single interstitial La atom in a-Y$_2$Si$_2$O$_7$, in the +3 charge state, mean over the most stable site of each cell; r2SCAN (remark: this method missed its lab check; a learned potential made the glass); separation of the lanthanum atom from its closest neighbor 2.34 Å
an extra La atom in amorphous MgAl2O4, charge +3, mean over cells' lowest sites; r2SCAN (remark: this method missed its lab check; a learned potential made the glass); separation of the lanthanum atom from its closest neighbor 2.41 Å